DFT results

ZnBeSi2N4 (I-4) was studied in HSE06 with spin-orbit coupling where it matters, over all directions, where its electron band mass equals 0.42 mₑ.
Within r2SCAN+rVV10, CdGeAsP (No. 24) is found to have an electron band mass of 0.07 mₑ.
K<sub>2</sub>AsP<sub>2</sub> (No. 69) was studied in r2SCAN, over all directions, where its electron band mass equals 1.05 mₑ.
Within HSE06 with spin-orbit coupling where it matters, over all directions, TaSb<sub>3</sub>O<sub>7</sub> (No. 20) is found to have an electron band mass of 0.70 mₑ.
Within r2SCAN, without spin-orbit coupling, over all directions, Mg2ZnO3 (P-3m1) is found to have an electron band mass of 0.35 mₑ.
Within r2SCAN, Li2SrSiO4 (P3121) is found to have an electron band mass of 0.67 mₑ.
Bi3InO6 (Cmc21) was studied in HSE06 with spin-orbit coupling where it matters, over all directions, where its electron band mass equals 0.71 mₑ.
2H-AlCuO<sub>2</sub> (No. 194) was studied in r2SCAN+rVV10, where its electron band mass equals 0.75 mₑ.
Nb<sub>6</sub>Mg<sub>3</sub>O<sub>11</sub> (No. 164) was studied in r2SCAN, without spin-orbit coupling, over all directions, where its electron band mass equals 1.40 mₑ.
Within r2SCAN, without spin-orbit coupling, over all directions, delafossite GaCuO<sub>2</sub> is found to have an electron band mass of 0.51 mₑ.
cubic double perovskite WZnBa<sub>2</sub>O<sub>6</sub> was studied in HSE06 with spin-orbit coupling where it matters, over all directions, where its electron band mass equals 1.59 mₑ.
Within HSE06 with spin-orbit coupling where it matters, over all directions, SnTi<sub>2</sub>O<sub>6</sub> (No. 136) is found to have an electron band mass of 1.16 mₑ.
Within r2SCAN+rVV10, without spin-orbit coupling, over all directions, wurtzite-stannite CdCu<sub>2</sub>SiSe<sub>4</sub> is found to have an electron band mass of 0.13 mₑ.
TaMg<sub>2</sub>N<sub>3</sub> (No. 36) was studied in HSE06 with spin-orbit coupling where it matters, over all directions, where its electron band mass equals 0.95 mₑ.
Within r2SCAN+rVV10, VNiF<sub>6</sub> (No. 148) is found to have an electron band mass of 20.96 mₑ.
As measured, CaO (phase not stated) has an electron mass of 0.68 m_e (700 to 800 K, polaron, Hall mobility). rock-salt CaO was studied in r2SCAN+rVV10, where its electron band mass equals 0.57 mₑ.
Within HSE06 with spin-orbit coupling where it matters, SnGeO<sub>4</sub> (No. 109) is found to have an electron band mass of 0.25 mₑ.
hexagonal InErO<sub>3</sub> was studied in r2SCAN+rVV10, without spin-orbit coupling, over all directions, where its electron band mass equals 0.38 mₑ.
Ga<sub>2</sub>MgSiN<sub>4</sub> (No. 121) was studied in HSE06 with spin-orbit coupling where it matters, over all directions, where its electron band mass equals 0.30 mₑ.
Within r2SCAN+rVV10, without spin-orbit coupling, over all directions, ZnCd<sub>4</sub>Te<sub>5</sub> (No. 82) is found to have an electron band mass of 0.10 mₑ.
Al<sub>4</sub>ZnAs<sub>4</sub>Se (No. 160) was studied in r2SCAN+rVV10, without spin-orbit coupling, over all directions, where its electron band mass equals 0.36 mₑ.
SnGe<sub>3</sub>O<sub>8</sub> (No. 71) was studied in HSE06 with spin-orbit coupling where it matters, where its electron band mass equals 0.26 mₑ.
Within HSE06 with spin-orbit coupling where it matters, over all directions, BaSi<sub>2</sub>O<sub>5</sub> (No. 64) is found to have an electron band mass of 0.45 mₑ.
AlCd<sub>2</sub>AgO<sub>4</sub> (No. 121) was studied in HSE06 with spin-orbit coupling where it matters, over all directions, where its electron band mass equals 0.29 mₑ.
Within HSE06 with spin-orbit coupling where it matters, over all directions, Ruddlesden-Popper Al<sub>2</sub>La<sub>2</sub>SrO<sub>7</sub> (No. 139) is found to have an electron band mass of 0.75 mₑ.
Within r2SCAN, AgPtPS2 (P21/c) is found to have an electron band mass of 0.62 mₑ.
Within r2SCAN, without spin-orbit coupling, over all directions, CdCu<sub>2</sub>SiSe<sub>2</sub>S<sub>2</sub> (No. 5) is found to have an electron band mass of 0.18 mₑ.
Within HSE06 with spin-orbit coupling where it matters, over all directions, Ga<sub>2</sub>ZnGeN<sub>4</sub> (No. 31) is found to have an electron band mass of 0.22 mₑ.
Within r2SCAN, without spin-orbit coupling, over all directions, MnZn<sub>35</sub>O<sub>36</sub> (No. 156) is found to have an electron band mass of 0.20 mₑ.
Within r2SCAN+rVV10, SnCa<sub>2</sub>O<sub>4</sub> (No. 55) is found to have an electron band mass of 0.39 mₑ.
monoclinic AgSbS<sub>2</sub> (No. 15) was studied in r2SCAN+rVV10, where its electron band mass equals 0.73 mₑ.
Ba2Y2O5 (C2/m) (carriers: electrons) was studied in HSE06 with spin-orbit coupling where it matters, over all directions, where its electron band mass equals 0.71 mₑ.